Calculated properties

Co segregant at the Ti-terminated Ru(0001)/TiN(111) coincidence interface, solute occupying an Ru site 1.2 Å from the interface plane, one per 1.01 nm², surface cells matched 16:13, rotated by 13.9°, TiN strained 0.3% and 0.3% | DFT-r2SCAN (remark: not checked against measurements; an idealized interface, with no sites tried inside the TiN) | E_seg relative to a substitutional site in bulk Ru (negative if bound) -0.45 eV
P63mc phase of ZnO incorporating 1.2×10²¹ In atoms per cm³ in place of 2.78% of its Zn atoms, periodically repeated neutral dopants, lattice constants fixed at the undoped r2SCAN values, no SOC | HSE06 on r2SCAN geometries (remark: not checked against measurements) | n/ND 1 | computed host Eg without dopants 2.514 eV
amorphous SiO₂ surface with an OH density of 4.1 nm⁻², bis(diethylamino)silane adsorbed, 1.45 nm² surface unit cell | transition-state theory on r2SCAN+rVV10 (remark: not checked against measurements; one patch of a glass that a learned potential made; the reference surface relaxed to a lower form; the slab has a lower form) | Ea(molecular desorption, 250 °C) in the Arrhenius rate law 1.07 eV | log10(A_des / s⁻¹) for molecular desorption at 250 °C 19.6 | 150 °C rate constant for desorption as the intact molecule, as log10(k/s⁻¹) 6.8 | 250 °C rate constant for desorption as the intact molecule, as log10(k/s⁻¹) 9.2 | 350 °C rate constant for desorption as the intact molecule, as log10(k/s⁻¹) 10.9 | 450 °C rate constant for desorption as the intact molecule, as log10(k/s⁻¹) 12.0
diffusion of the Ni self-interstitial in bulk NiSi2 | DFT-PBEsol (remark: the same calculation in r2SCAN missed its lab check; a path might leave an antisite behind) | migration energy barrier 1.60 eV
bare TiN(100), Ga atom (bonded to 3 C, and to N of the surface) of intact adsorbed GaMe3, coverage 0.86 per nm² | r2SCAN ΔSCF on r2SCAN+rVV10 geometries (remark: not checked against measurements) | initial-state part of the Ga 2p3/2 shift (relative to Ga bonded to 3 C in gaseous GaMe3, after adding the adsorbate-free surface's work function) -0.67 eV
Rh(CH₃)(PF₃)₂* dissociation into Rh(PF₃)₂* and CH₃* on the Al/Rh-terminated RhAl(110) surface | harmonic transition-state theory on rev-vdW-DF2 (remark: this method missed its lab check on barriers) | log10(k1/s⁻¹), forward step, T = 200 °C 11.8 | log10(k1/s⁻¹), forward step, T = 300 °C 11.9 | log10(k1/s⁻¹), forward step, T = 400 °C 12.0 | 300 °C reverse rate constant per site at unit coverages, log10(k/s⁻¹) 6.5
gas-phase reaction MoCl4(PMe3)2 → MoCl3(PMe3)2 + Cl | PBE0-D3(BJ) | DH_298 (bond dissociation enthalpy) 312.1 kJ mol⁻¹ | entropy of reaction, ΔS_rxn (T = 298 K, P = 1 bar) 135 J/(mol K)
gas-phase dissociation Ru(tBu-dad)⁻ → Ru + tBu-dad⁻, tBu-dad: 1,4-di-tert-butyl-1,4-diazabutadiene | ωB97M-V//ωB97X-D3(BJ) (remark: not checked against measurements; an atom's spin-orbit lowering may be too small) | ΔE_diss(0 K) 2.67 eV
amorphous Zn2SiO4, reaction Si-O + H2O → Si-OH + H-O of one molecule with one Si-O bond, at one 1.66 Å bond picked as typical, with the attacked Si bonded to 4 O, and the leaving O to 2 Si and 1 Zn at angles of 120° and 121° to the bond | rev-vdW-DF2 on r2SCAN+rVV10 geometries (remark: barely checked against measurements; a learned potential made the glass; other bonds change too; probably about 0.2 eV too low, to judge by coupled cluster on molecules; the search is unsure in glasses with a metal; the highest of 2 saddles; includes the molecule's move from another atom, where it may react more easily) | activation energy relative to the molecule's lowest-energy state next to the bond 1.52 eV
beta-Ga₂O₃, interstitial fluorine atom | DFT-r2SCAN (remark: the guest may have taken a host atom's site) | distance between F and its nearest neighbor Ga in the +3 charge state 1.96 Å | distance between F and its nearest neighbor Ga in the +2 charge state 1.95 Å | distance between F and its nearest neighbor Ga in the +1 charge state 1.94 Å
gas-phase dissociative electron attachment e⁻ + CH2(SiMe3)2 → CH2SiMe3 + SiMe3⁻, parent molecule: bis(trimethylsilyl)methane | PBE0-D3(BJ)//ωB97X-D3(BJ) (remark: not checked against measurements) | thermodynamic threshold energy at 0 K 3.07 eV
process e⁻ + Bi(SiH₃) → Bi⁻ + SiH₃ (DEA, gas phase) | CCSD(T)//ωB97X-D3(BJ) (remark: not checked against measurements) | thermodynamic threshold energy at 0 K 0.81 eV
gaseous SnH(OMe)3⁺, doublet, cation of: hydridotrimethoxotin | ωB97X-D3(BJ) | distance between the central Sn atom and a coordinating H atom 1.675 Å | center-to-ligand d_min(Sn–O) 1.904 Å | longest Sn–O distance from the central atom to a ligand 2.201 Å | minimum bond angle θ(H–Sn–O) 99 ° | largest ∠H–Sn–O 126 ° | O-Sn-O bond angle (min.) 96 °
aqueous cleavage of the Si-H bond of Si(SiH3)3-H (a cluster model of silicon) by HF with HCl, reactants plus 3 explicit H2O, preformed etchant complex conc. 1 M, direct non-adduct route | ωB97M-V/SMD//B3LYP-D4 (remark: this method missed its lab check) | ΔE‡_elec(gas) contribution to ΔG‡ (25 °C) 43.4 kJ mol⁻¹ | contribution of implicit solvation to the free energy of activation at 25 °C 11.9 kJ mol⁻¹ | ΔZPVE term in ΔG‡ (25 °C) -2.8 kJ mol⁻¹ | thermal contribution to the activation enthalpy (excluding zero-point energy) at 25 °C 6.2 kJ mol⁻¹ | ΔG‡ − ΔH‡ at 25 °C (entropic term, −TΔS‡) 39.2 kJ mol⁻¹
Si, interstitial silver atom, charge +1, atom: Si with 4 Si at 2.33 to 2.44 Å and 1 Ag at 2.50 Å, 2.5 Å from the defect | PBEsol ΔSCF on r2SCAN geometries (remark: such values missed their lab check; one k-point can split like atoms by about 0.3 eV; the frozen core may make Si's shifts 10 to 20% too large) | Si 2p XPS chemical shift relative to the defect-free host 0.51 eV
alpha-AlF₃, interstitial carbon atom | DFT-r2SCAN (remark: the spin is unsure; a lower state may be missing) | local magnetic moment on the C atom in charge state -1, within its PAW sphere 0.43 Bohr magnetons
diamond (C), interstitial palladium atom, best-case growth conditions for incorporation, μ_Pd = 0 eV with the elemental standard state as zero | r2SCAN with HSE06 band edges (remark: a lower state may be missing; not converged with the cell's size; not checked against measurements) | ΔEf(q = +1) with the Fermi energy at the VBM 20.25 eV | ΔEf(q = 0) with the Fermi energy at the VBM 21.85 eV | ΔEf(q = -1) with the Fermi energy at the VBM 25.15 eV | ΔEf(q = -2) with the Fermi energy at the VBM 30.07 eV | formation energy with the Fermi level at midgap 21.85 eV
gas-phase DEA reaction CrOCl + e⁻ → CrO + Cl⁻ | CCSD(T)//ωB97X-D3(BJ) (remark: not checked against measurements; some of this molecule's thresholds have a large triples correction) | thermodynamic threshold energy at 0 K 0.98 eV
second transition state in the aqueous cleavage of the Si-Si bond of SiH(SiH3)(OH)-SiH3 (a cluster model of silicon) by water (helped by H3PO4), 3 further explicit waters, etchant at 1 mol/L, associative path; at this point: Si-Si breaks and 2 H transfers | ωB97M-V/SMD//B3LYP-D4 | Si–Si(leaving group) Wiberg bond index 0.30 | intrinsic atomic orbital (IAO) charge on the Si center 1.10 e | leaving-silicon IAO charge -0.20 e
GaN, manganese atom occupying a gallium lattice site, charge +2, spin 1, about C3v symmetry, nucleus: Mn with 4 N at 1.81 Å, part of the defect and with the most spin | PBEsol on HSE06 geometries (remark: not checked against measurements) | CQ(⁵⁵Mn) 3.46 MHz
MFM capacitor at V = 0 (film: Pca21 Hf₀.₅Zr₀.₅O₂ (001), both electrodes: Mo (110)), 8 cation planes thick, ordered alloy, bcc Mo strained to fit the film, abrupt single-domain model, polarization counted from cubic fluorite, with 1/2 O removed and 1/2 F added for each outermost cation at its top interface, at the top electrode | RPBE on r2SCAN+rVV10 geometries (remark: the same calculation in r2SCAN+rVV10 missed its lab check; includes any change in the interface's bonding) | ferroelectric modulation of the electron barrier height (polarisation away from minus towards the electrode) 0.03 eV
β-Si₃N₄, gold atom occupying a silicon lattice site, charge -2, spin 1/2, about C1 symmetry, nucleus: Au with 4 N at 2.04 to 2.16 Å, part of the defect and with the most spin | r2SCAN on HSE06 geometries | net unpaired spin inside the atomic Voronoi polyhedron 0.454 electrons
TiSi₂ (Fddd), randomly distributed substitutional B on Si sites, 6.2 defects per 100 lattice sites, i.e. 9% of the Si sublattice | r2SCAN on PBEsol geometries | approximate percentage of the projected density of states at EF on Ti atoms 82 % | approximate percentage of the projected density of states at EF on Si atoms 16 % | approximate percentage of the projected density of states at EF on B atoms 2 %
interstitial O in amorphous InGaZnO4 of low density (5.53 g/cm³), at a site where it rests at charge 0 as a peroxide ion, with O bonded to Zn at 1.89 Å, In at 2.10 Å, and O bonded to Ga at 1.88 Å, Zn at 2.13 Å | HSE06 (relaxed in HSE06) (remark: a learned potential made the glass; not checked against measurements, and a related check on crystals missed; the RPA puts such levels lower in energy; one site in one model; includes a lasting rearrangement of the glass) | trap depth Ec − Et (0/2-) 0.88 eV
Rh₃LuB₂ (P6/mmm) | DFT-PBEsol (remark: not checked against measurements) | (ρ₀λ)_a, constant mean free path 32.2 ×10⁻¹⁶ Ω m² | ρ₀λ product along c (constant mean free path approximation) 5.60 ×10⁻¹⁶ Ω m² | direction-averaged ρ₀λ product (constant mean free path approximation) 12.5 ×10⁻¹⁶ Ω m²
HfSi₂ (Cmcm), hafnium antisite on the silicon site, Si site, Wyckoff 4c, nearest neighbor Si, dNN = 2.58 Å | PBEsol + dilute-defect thermodynamics (remark: not checked against measurements) | low-T effective defect formation energy, E_f^eff, for the on-stoichiometry crystal 4.32 eV
Si₀.₅Ge₀.₅(100)-2×1 with one H saturating the dangling bond of each dimer atom, etch step (*Ge)(*GeH)(*Si)Si(OH) + H2O(g) + H2O(g) → (*GeH)(*Si)Si(OH)2 + *GeH + H2O(g) (H2O breaking the Si-Ge back bond, with a second H2O as the proton's relay), reacting Si initially bonded to O (1.66 Å), Si (2.36 Å), Ge (2.40 Å) and Ge (2.47 Å), breaking the 2.40 Å bond, cell area 1.22 nm² | transition-state theory on r2SCAN+rVV10 (remark: this method missed its lab check on barriers; one random arrangement of the alloy) | common logarithm of the rate coefficient in s⁻¹ for crossing the barrier from the adsorbed state at 25 °C -12.3 | common logarithm of the rate coefficient in s⁻¹ for crossing the barrier from the adsorbed state at 250 °C -2.5 | common logarithm of the rate coefficient in s⁻¹ for crossing the barrier from the adsorbed state at 600 °C 2.7
gas-phase electron-impact dissociative ionization e + Pt(O₂CH)₂ → Pt(O₂CH)⁺ + O₂CH + 2e | r2SCAN-D4//ωB97X-D3(BJ) (remark: not checked against measurements) | thermodynamic threshold energy at 0 K 13.17 eV
tungsten–iridium neutral-atom pair in isolation, lowest unrestricted SCF solution located | scalar-relativistic r2SCAN | ⟨S²⟩ value at R = 1 Å 3.76 | ⟨S²⟩ value at R = 1.1 Å 3.80 | ⟨S²⟩ value at R = 1.2 Å 3.76 | ⟨S²⟩ value at R = 1.3 Å 3.76 | ⟨S²⟩ value at R = 1.4 Å 3.76 | ⟨S²⟩ value at R = 1.5 Å 3.76
H at an interstitial site near the interface between HfO₂/SiO₂ and strained Si₀.₇₅Ge₀.₂₅(001) (in-plane lattice parameter of Si), 0.7 Å into the amorphous SiO2 from interface 4, the lower (001) face of Si0.75Ge0.25 against SiO2, bonded to 1 O at charge +1, bonded to 1 Si at charge -1 | HISS (remark: one site in one model; the defect moves or rebonds away from this site; not converged with the cell's size; its depth differs with its charge; the same calculation in HSE06 missed its lab check) | effective correlation energy U (negative for negative-U behavior), charge state 0 -2.20 eV
phosphosilicate glass with one P to eight Si (modelled as Si32P4O74), one He atom | PBE0-D3(BJ) on r2SCAN+rVV10 geometries (remark: not checked against measurements; the glass is a bond-switching model) | E(host + gas) − E(host) − E(free gas) at the most stable site (median of 5 cells) -0.05 eV
Cl-loss channel forming Rh(CO)⁻ in DEA to gaseous RhCl(CO) | B2GP-PLYP-D3(BJ)//ωB97X-D3(BJ) (remark: not checked against measurements; a ground state's spin is unsure) | thermodynamic threshold energy at 0 K 1.57 eV